DFT results

Task: estimate the GGA-PBEsol result for GaPd₂Sb in Pmn2₁.
Answer: DOS near EF (about ±0.2 eV) 0.259 states/eV per atom

Q: What does LDA (VWN)+SOC give for body-centered tetragonal indium(101) (12.9 Å film)?
A: The DOS near EF (about ±0.2 eV) is 0.502 states/eV per atom.

Task: estimate the GGA-PBEsol result for Cu₅Ni in C2/m.
Answer: DOS near EF (about ±0.2 eV) 0.415 states/eV per atom

Q: What does GGA-PBEsol give for V₂Nb₅(100) in C2/m (4.6 Å film)?
A: The DOS near EF (about ±0.2 eV) is 1.090 states/eV per atom.

Q: What does GGA-PBE give for a film, in (0001) orientation, of Zr₃CN (about 10 Å thick)?
A: The DOS near EF (about ±0.2 eV) is 0.729 states/eV per atom.

Task: estimate the GGA-PBE result for Si₂CGe(112̄0) in P3m1 (5.3 Å film).
Answer: DOS near EF (about ±0.2 eV) 0.536 states/eV per atom

Q: What does GGA-PBEsol give for a sheet of ReSTe in R3m (4 layers)?
A: The DOS near EF (about ±0.2 eV) is 0.775 states/eV per atom.

Task: estimate the r²SCAN result for Ca2Au2Pb in P4/mbm (remark: doubtful).
Answer: DOS near EF (about ±0.2 eV) 0.362 states/eV per atom

Task: estimate the GGA-PBEsol result for MnVC2 in P-6m2.
Answer: DOS near EF (about ±0.2 eV) 0.335 states/eV per atom

Task: estimate the WC result for a (001) film of Pd (about 10 Å thick).
Answer: DOS near EF (about ±0.2 eV) 2.169 states/eV per atom

Task: estimate the GGA-PBEsol result for MnFe(101) in P4/mmm (11.9 Å film) (remark: doubtful).
Answer: DOS near EF (about ±0.2 eV) 1.356 states/eV per atom

Q: What does vdW-DF-cx give for Ni₄Fe(001) in Immm (6.1 Å film)?
A: The DOS near EF (about ±0.2 eV) is 1.729 states/eV per atom, the spin polarization near the Fermi level is -71.91 % and the max. atomic spin moment ms is 2.523 Bohr magnetons.

Task: estimate the LDA result for a 2D sheet of SnPbSe₃ in P3m1 (1 layer).
Answer: DOS near EF (about ±0.2 eV) 0.363 states/eV per atom

Q: What does GGA-PBEsol give for PdAuSn8 in C222?
A: The DOS near EF (about ±0.2 eV) is 0.386 states/eV per atom.

Q: What does WC give for CsCl-type RhIn in Pm-3m?
A: The DOS near EF (about ±0.2 eV) is 0.554 states/eV per atom and the mean Fermi velocity ⟨vF⟩ is 3.830 10⁵ m/s.

Task: estimate the GGA-PBEsol result for the (100) surface of gamma''-NbNi3 in I4/mmm (7.2 Å film).
Answer: DOS near EF (about ±0.2 eV) 1.014 states/eV per atom